According to r2SCAN+rVV10, Ca3Pb3Bi6Te16 (R-3m) has a formation energy of -0.60 eV/atom.
At the DFT (r2SCAN) level, Be$_3$VN$_3$ (P$\bar{6}$m2, hexagonal) shows a magnetic moment of 0.00 μB/atom.
According to r2SCAN+rVV10, NaSiSe$_2$ (P2/m, monoclinic) has a bulk modulus of 23 GPa.
According to DFT (r2SCAN), SrY$_4$Si$_3$O$_{13}$ (P$\bar{3}$, trigonal) has a volume of 12.5 Å³/atom.
According to the study of doping limits (r2SCAN+rVV10, against HSE06's band edges), K$_9$Sb$_3$H$_5$F (P4mm, tetragonal) has a p-type doping limit above the valence-band top of 0.11 eV, a n-type doping limit below the conduction-band bottom of 0.72 eV and a lower doping limit of 0.11 eV.
At the DFT (r2SCAN) level, TiP-type HfAs (P6$_3$/mmc, hexagonal) shows a volume of 19.8 Å³/atom.
At the DFT (r2SCAN) level, Sr4Ta2O9 (P21/c) shows a bulk modulus of 120 GPa.
According to DFT (r2SCAN), Gd$_2$Zr$_2$O$_7$ (Cc, monoclinic) has a magnetic moment of 0.00 μB/atom.